Computed values

Compound, Space group, Case, Functional, Remark, Result
α-quartz SiO2, P3221, "Hf on Si's site next to interstitial Na, in its lowest form at each charge", HSE06 hybrid DFT, not checked against measurements, "hydrostatic strain-induced shift in formation energy for charge state q = +1 at ΔV/V = -1.5%, with EF at the valence band maximum 117 meV; hydrostatic strain-induced shift in formation energy for charge state q = +1 at ΔV/V = +1.5%, with EF at the valence band maximum -107 meV; strain-induced shift in formation energy under -2% in-plane biaxial strain on (001), q = +1, EF = E_VBM 317 meV; strain-induced shift in formation energy under +2% in-plane biaxial strain on (001), q = +1, EF = E_VBM -262 meV; ΔE_form (-1% strain, uniaxial stress ∥ [100], q = +1, EF at VBM, most stable orientation) 3 meV; ΔE_form (+1% strain, uniaxial stress ∥ [100], q = +1, EF at VBM, most stable orientation) -94 meV"
IGZO (InGaZnO4), No. 10, "Ga vacancy complexed with a substitutional Al impurity at the Ga site (V_Ga–Al_Ga), ordered cation arrangement, net magnetization 0 μB (q = -1), 1 μB (q = -2), local-minimum rather than ground-state structure for q = -1", r2SCAN meta-GGA, one charge is never the lowest (negative U); a lower electronic state was found; less sure for a partly filled level, "mass-weighted displacement ΔQ between charge states -1 and -2 2.46 amu^½ Å; largest atom displacement on changing charge state, -1/-2 0.16 Å"
amorphous In-Ga-Zn oxide (In:Ga:Zn = 1:4:1), -, "O atom (bonded to 2 Ga and 1 Zn; to 1 In, 2 Ga and 1 Zn without the defect; 3.89 Å from the defect) at an O vacancy holding one H (charge -1; as H on metal; the missing O was bonded to 1 In, 1 Ga and 2 Zn; nearest metals Zn at 1.9 Å, Zn at 2.0 Å, Ga at 2.2 Å, In at 2.2 Å and Ga at 3.4 Å)", r2SCAN meta-GGA, "not checked against measurements; a learned potential made the glass; metals trap two of the electrons, and in HSE06 such forms are almost never as stable as charge +1; includes a lasting rearrangement of the glass; without the cell's charged background, about 0.2 eV higher per unit of positive charge; with the core hole its sign may differ", "initial-state O 1s binding energy relative to the average for oxygen in the defect-free film 0.05 eV; O 1s BE shift (initial state only, same atom, defective minus pristine) 0.12 eV"
the aqueous cleavage of the W-O bond of WO2(OH)-OWO2OH (a cluster model of WO3) by HF, -, "6 further explicit waters, etchant at 1 mol/L, a path on which the metal first binds the new group", r2SCAN-D4/SMD//B3LYP-D4, "this method missed its lab check; the metal has fewer neighbors than in many solids, so may react far more easily than its film; the metal may hold too few waters; ωB97M-V's barriers on metals are below measured ones; forms with a further bridge, which can be much lower, were left out", Gibbs free energy barrier at 25 °C (largest rise from the reactants or any preceding minimum) 54.0 kJ/mol; common logarithm of the transition-state theory (TST) rate per bond per second in 1 molar etchant at 25 °C 3.3
β-Si3N4(0001) with NH2 and NH coverages of 6.0 and 6.0 nm⁻², -, "band of the Si-N stretch of NH2 bonded to Si (mixed with the motion of the slab's own bonds; 3 modes per cell) at the reacting site after the step N-H* + SiMe3(NMe2) → N-SiMe2(NMe2)* + CH4, cell area 1.5 nm²", GGA-PBEsol, "not checked against measurements; the product may have lower forms; rough, from few k-points", IR intensity per cell summed over both in-plane directions 330 km/mol
amorphous In-Ga-Zn oxide (In:Ga:Zn = 3:1:1), -, "O atom (neighbours Ga at 1.96 Å (which has 3 O), In at 2.15 Å (4 O), In at 2.23 Å (5 O), In at 2.35 Å (6 O); 2.56 Å from the defect) at an O vacancy with one H 2.4 Å away (charge 0; as H on metal; the missing O was bonded to 3 In and 1 Ga; the metals nearest to the vacant site are Ga at 1.6 Å, In at 2.3 Å, In at 2.5 Å, In at 3.6 Å and Ga at 3.8 Å)", HSE06 on r2SCAN geometries, not checked against measurements; a learned potential made the glass; it may ionize in a larger cell; this form is never the stable one in HSE06, A_iso(¹⁷O) -131 MHz; ¹⁷O hyperfine tensor eigenvalue closest to zero -119 MHz; intermediate-magnitude principal value of the ¹⁷O hyperfine tensor -119 MHz; ¹⁷O hyperfine tensor eigenvalue of greatest magnitude -155 MHz
α-alumina, No. 167, "substitutional Ca impurity at the Al site complexed with a substitutional C impurity at the O site (Ca_Al–C_O), q = -1, S = 1, approximate C1 symmetry", DD-PBE0 on HSE06 geometries, -, total aluminum spin population 0.13 electrons; total carbon spin population 1.51 electrons; total calcium spin population 0.06 electrons; total oxygen spin population 0.30 electrons
InN:Sn (P6₃mc) with [Sn] = 8.9×10²⁰ cm⁻³ (2.78% of In sites), -, "regularly spaced neutral dopants, constrained to the pristine r2SCAN cell, no SO coupling", TASK on r2SCAN geometries, not checked against measurements, free-electron-to-donor ratio n/ND 1
gaseous W(CO)2, -, name: dicarbonyltungsten, binary-encounter-Bethe (BEB) theory on G0W0 levels//ωB97X-D3(BJ), not checked against measurements, "electron-impact ionization rate constant (Maxwellian EEDF, Te = 2 eV) 1.3e-15 m³/s; electron-impact ionization rate constant (Maxwellian EEDF, Te = 3 eV) 6.6e-15 m³/s; electron-impact ionization rate constant (Maxwellian EEDF, Te = 5 eV) 3e-14 m³/s; electron-impact ionization rate constant (Maxwellian EEDF, Te = 10 eV) 1.2e-13 m³/s"
cleavage of the Cd–Te bond by HF in water for the Cd(OH)(H2O)2-TeH cluster model of CdTe, -, "3 additional explicit water molecules, 1 M etchant, pathway in which the metal first binds the incoming group", ωB97M-V/C-PCM//B3LYP-D4, this method missed its lab check; a structure keeps a stray imaginary mode; includes the metal's uptake of water; the metal may hold too few waters, "Gibbs energy change ΔG for forming the prereaction complex from the separated reactants at 25 °C -52.8 kJ/mol; G_rel of the 1st TS (forming Cd–F bond, 25 °C, zero at separated reactants) -39.7 kJ/mol; relative free energy of the pre-cleavage intermediate carrying a new non-aqua ligand on the metal (25 °C, sum of isolated reactants set to zero) -50.9 kJ/mol; relative Gibbs free energy of transition state 2 vs. separated reactants, Cd–O bond forming and Cd–Te bond breaking, at 25 °C 16.8 kJ/mol; G(product complex) − G(separated reactants) at 25 °C 4.4 kJ/mol"
the gas-phase reaction Mo(cyclo[CH2CHCHCHCHCHCH])(CO)2 + Si(CH3)(OSiH3)3 → Mo(cyclo[CH2CHCHCHCHCHCH])(Si(OSiH3)3)(CH3)(CO)2, -, second reactant: a molecular model of a methyl; surface modeled: a low-k organosilicate, PW6B95-D3(BJ)//ωB97X-D3(BJ), not checked against measurements, "enthalpy of activation at 298 K (singlet pathway, from separated reactants) 3.6 kJ/mol"
the reaction SiH3N(CH3)2* → N(CH3)2* + SiH3* on Si-terminated CoSi2(111) precovered with 5.4 Co per nm², -, 1.12 nm² cell, harmonic transition-state theory on RPBE//rev-vdW-DF2, "may be too fast, as any rise to the separated fragments isn't counted", log10 of the reaction probability per gas-surface collision at 300 °C -0.8